Calculated properties

| compound | space group | system | method | remark | result |
|---|---|---|---|---|---|
| L12 ScIr$_{3}$ | - | - | TM | - | cell volume per atom 14.9 Å³/atom |
| KBr$_{2}$ | C2/m | - | HSE06 hybrid DFT | - | calculated energy band gap 3.39 eV |
| CsRbK$_{2}$ZnSb$_{2}$ | R3m | - | HSE06 hybrid DFT | - | calculated energy band gap 1.31 eV |
| NaGaGe | P6$_{3}$/mmc | - | DFT-LDA | - | cell volume per atom 22.2 Å³/atom |
| strontium orthostannate | Cmce | - | MACE-MPA-0 (machine-learned potential) | - | min. optical phonon freq. at Γ (imag. as negative) -39.40 cm-1 |
| W$_{4}$RhAl$_{5}$ | P4/m | - | PET-OMAD-S (machine-learned potential) | - | cell volume per atom 14.6 Å³/atom |
| Rb$_{2}$Au$_{2}$SeS$_{3}$ | Amm2 | - | DFT-LDA | - | formation enthalpy -0.64 eV/atom |
| Ag$_{2}$CdSnSe$_{2}$Te$_{2}$ | Fmm2 | - | r2SCAN meta-GGA | - | min. optical phonon freq. at Γ (imag. as negative) 24.51 cm-1; directionally averaged lattice thermal conductivity κ$_{L}$ at 300 K 0.986 W/(m·K); Tr(κ$_{L}$)/3 at 300 K with zero isotopic mass variance 0.990 W/(m·K) |
| Al$_{2}$Ga$_{2}$SbAs$_{3}$ | Pmm2 | - | PET-OMat-S (machine-learned potential) | - | Voigt–Reuss–Hill shear modulus 35.53 GPa; E$_{Hill}$ 88.55 GPa; ν$_{H}$ 0.246; empirically predicted hardness H$_{V}$ 5.365 GPa; polycrystalline longitudinal sound velocity 4.873 km s⁻¹; isotropic aggregate V$_{S}$ 2.828 km s⁻¹ |
| MgHgZn$_{3}$S$_{5}$ | R3m | - | DFT-LDA | - | formation enthalpy -0.88 eV/atom |
| Ga$_{5}$PAsSb$_{3}$ | R3m | (10-10) plane strained biaxially by -0.8% | r²SCAN0+SOC | - | calculated energy band gap 0.70 eV |
| NbIrTiAl | F-43m | - | OFR2 | not the ground state | DOS within ~0.2 eV of E$_{F}$ 0.564 states/eV per atom; avg. Fermi velocity v$_{F}$ 2.392 10⁵ m/s; DOS spin polarization near E$_{F}$ -1.05 %; maximum site-projected spin moment 1.478 μB |